DFT results

Within B2GP-PLYP-D3(BJ)//ωB97X-D3(BJ), the reaction Hf(NH2)2(g) → Hf(NH2)(g) + NH2(g) (remark: not checked against measurements; the spin-orbit correction may lower a closed shell slightly too much) is found to have a D_0 of 4.48 eV. Within B2GP-PLYP-D3(BJ)//ωB97X-D3(BJ), the gas-phase dissociation SiH2(OtBu) → SiH2 + OtBu (remark: not checked against measurements) is found to have a D_0 of 3.89 eV. the gas-phase dissociation EtC≡CEt → CH3CH2CCCH2 + CH3 (parent molecule: 3-hexyne) was studied in ωB97M-V//ωB97X-D3(BJ) (remark: not checked against measurements), where its D_0 equals 3.27 eV. Within B2GP-PLYP-D3(BJ)//ωB97X-D3(BJ), the vapor-phase elimination of atomic F from IrFCl2 to give IrCl2 (remark: not checked against measurements) is found to have a D_0 of 3.18 eV. Within B2GP-PLYP-D3(BJ)//ωB97X-D3(BJ), the vapor-phase elimination of atomic F from SiOF to give SiO (remark: not checked against measurements) is found to have a D_0 of 3.58 eV. Within B2GP-PLYP-D3(BJ)//ωB97X-D3(BJ), the gas-phase dissociation SiCl3(NH3) → SiCl2(NH3) + Cl (remark: not checked against measurements) is found to have a D_0 of 2.26 eV. the gas-phase dissociation GeH2(GeH3) → GeH2 + GeH3 was studied in ωB97M-V//ωB97X-D3(BJ) (remark: not checked against measurements), where its D_0 equals 1.80 eV. Within r2SCAN-D4//ωB97X-D3(BJ), the gas-phase dissociation Si(NH2)(NMe2)3 → Si(NH2)(NMe2)2 + NMe2 (remark: not checked against measurements) is found to have a D_0 of 3.83 eV. the gas-phase dissociation Mg(NH2)(NEtMe) → Mg(NEtMe) + NH2 was studied in CCSD(T)//ωB97X-D3(BJ) (remark: not checked against measurements), where its D_0 equals 3.65 eV. Within B2GP-PLYP-D3(BJ)//ωB97X-D3(BJ), the gas-phase dissociation Zr(OEt) → Zr + OEt (remark: not checked against measurements; spin-contaminated; an atom's spin-orbit lowering may be too small; a structure keeps a stray imaginary mode) is found to have a D_0 of 4.83 eV. Within r2SCAN-D4//ωB97X-D3(BJ), the reaction MoO(OH)(g) → MoO(g) + OH(g) (remark: not checked against measurements) is found to have a D_0 of 4.88 eV. the gas-phase dissociation AsMe2Ph → AsMePh + CH3 was studied in ωB97M-V//ωB97X-D3(BJ) (remark: not checked against measurements), where its D_0 equals 2.66 eV. Within r2SCAN-D4//ωB97X-D3(BJ), the gas-phase dissociation Ru(chd)(CO) → Ru(chd) + CO (chd: 1,3-cyclohexadiene) (remark: not checked against measurements) is found to have a D_0 of 2.69 eV. Within ωB97M-V//ωB97X-D3(BJ), the gas-phase dissociation V(NMe2)2 → V(NMe2) + NMe2 (remark: not checked against measurements) is found to have a D_0 of 3.16 eV. the gas-phase dissociation SiMeF3 → SiF3 + CH3 was studied in PBE0-D3(BJ)//ωB97X-D3(BJ) (remark: not checked against measurements), where its D_0 equals 4.22 eV. the gas-phase dissociation HfCpF → HfF + Cp was studied in CCSD(T)//ωB97X-D3(BJ) (remark: not checked against measurements), where its D_0 equals 4.22 eV.